Computed values

Ac2AuRb3S4 in P2/m by DFT-r2SCAN => energy of formation -1.79 eV/atom
Al4O9Zn3 in C2/m by DFT-HSE06 => volume 8.8 Å³/atom
pyrochlore Y2Ti2O7 in Fd-3m, interstitial Cl by r²SCAN, against HSE06's band edges => defect's donor level, below the conduction-band bottom 3.15 eV, defect's acceptor level, above the valence-band top 1.34 eV, defect's deepest level, from the nearer band edge 1.34 eV
Lu2O2S in P-3m1 by r²SCAN+rVV10 => shear modulus 78 GPa, Young's modulus 198 GPa
Ba3Ca4H12BrCl in P-6 by DFT-HSE06 => calculated least direct gap 4.35 eV, calculated band gap with spin-orbit coupling 3.71 eV
MoSeTe in P-6m2, (0001) surface plane by r²SCAN+rVV10 => surface energy 0.19 J/m2
BaCu16Ge8Hg7S32 in P-42m by r²SCANh => net moment 0.00 μB/atom
HfNaPd6 in P4/mmm, (201) surface plane by DFT-r2SCAN => surface energy 1.36 J/m2
AgSc2Zn in P4/mmm, (110) surface plane by DFT-r2SCAN => work function 3.78 eV
stibiotantalite (O4SbTa) by DFT-r2SCAN => net moment 0.00 μB/atom
As8PtSi7V8 in P-4m2 by DFT-r2SCAN (remark: the magnetic order is undecided) => net moment 0.14 μB/atom
Cu2Mo4O13 in P-1, no spin by DFT-r2SCAN => volume 13.9 Å³/atom
Sr11Ge4N6 in P4/nbm by DD-r²SCANH with spin-orbit coupling => calculated band gap 0.57 eV
LaBiAl2O6 in Cmc21 by an optimally tuned hybrid (PBE-based, with a spin-orbit correction) => calculated excess of the least direct gap over the band gap, by the optimally tuned hybrid 0.11 eV
BeGaMg in Pnma by DFT-r2SCAN => density 3.83 g/cm³, energy above competing phases 123 meV/atom, cohesive energy 2.78 eV/atom, states at Fermi level 0.19 per eV per atom
S23Zn24 in Pm by DFT-r2SCAN => density 4.17 g/cm³, energy above competing phases 33 meV/atom, cohesive energy 3.13 eV/atom